Calculated properties

single Ru adatom on substrate-free graphene with a Stone-Wales defect, adatom at its binding site
functional: r2SCAN+rVV10
QTAIM charge of Ru: 0.71 e
local magnetic moment on the Ru atom from Hirshfeld partitioning: 0.00 μB
total spin magnetic moment: 0 μB
shortest Ru–C interatomic distance: 1.88 angstrom

bare RuAl(110), surface Ru atom (bonded to 6 Al and 4 Ru, and to F of the adsorbate; level with the adsorbate-free surface's top heavy atom) beside reacted ClF3 (split into Cl (on Al and Ru), F (on Al and Ru) and 2 × F (on Al)), coverage 1.00 per nm²
functional: r2SCAN on r2SCAN+rVV10 geometries
remark: other products may be lower
Ru Bader charge (ground state): -1.48 e
Ru Bader charge (core-hole state, incl. hole charge): -1.37 e

Ru(0001) slab with an ordered (2×2) overlayer of O adatoms in threefold hcp positions (¼ monolayer), surface Ru atom (bonded to H, O and 9 Ru; 1.1 Å below the adsorbate-free surface's top heavy atom; one of 2 alike) beside reacted BH3 (split into BH2 (on O and Ru) and H (on Ru)), coverage 0.99 × 10¹⁴ cm⁻²
functional: r2SCAN on r2SCAN+rVV10 geometries
remark: other products may be lower
Ru Bader charge (ground state): 0.31 e
Ru Bader charge (core-hole state, incl. hole charge): -0.02 e
highest minus lowest initial-state Ru 3d5/2 core-level shift (CLS) among like atoms: 0.05 eV

TaC in Fm-3m, Ru diffusing interstitially
functional: DFT-r2SCAN
Q_B(Ru, TS) from Bader charge analysis: -0.17 e
magnetic moment of Ru at the transition state: 0.0 μB
relaxation volume at the saddle point: 24.0 Å3
nearest ruthenium-carbon distance at the transition state: 1.93 angstrom
nearest ruthenium-tantalum distance at the transition state: 2.11 angstrom